Computed values

amorphous mixed oxide of indium, gallium and zinc in the atomic proportions 1:1:4, O atom (bonded to 1 Ga and 3 Zn; 3.18 Å from the defect) at an O vacancy (charge 0; the missing O was bonded to 1 In and 3 Zn; nearest metals Zn at 1.5 Å, Zn at 1.7 Å, Zn at 1.8 Å, In at 2.3 Å and Zn at 3.3 Å) by r2SCAN meta-GGA (remark: such values missed their lab check; a learned potential made the glass) → C_Q(¹⁷O) 2.53 MHz, electric-field-gradient (EFG) asymmetry η 0.72
glassy InGaZnO4, O atom (bonded to 1 Ga and 3 Zn; 3.75 Å from the defect) at interstitial H (charge -1; as a hydroxyl; nearest metals Ga at 2.4 Å, Ga at 2.4 Å, Zn at 2.6 Å, Zn at 3.1 Å and Zn at 3.1 Å) by HSE06 on r2SCAN geometries (remark: such values missed their lab check; a learned potential made the glass; metals trap two of the electrons, and in HSE06 such forms are almost never as stable as charge +1; includes a lasting rearrangement of the glass) → C_Q(¹⁷O) -2.59 MHz